Simulation summary

r2SCAN predicts that CaMnSb2 (P4/nmm) has an atomic volume of 26.1 A^3/atom.